Formula & Symmetry & Case & Functional & Result \\
\hline
B-Ta$_{2}$O$_{5}$ & - & neutral H at an interstitial site, supercell size: 28 atoms & r2SCAN & maximum atomic displacement in the host lattice 0.206 Å \\
Fe7 Ga1 & I4/mmm & - & r2SCAN & unit cell dimension a 4.065 Å; c lattice constant 11.51 Å \\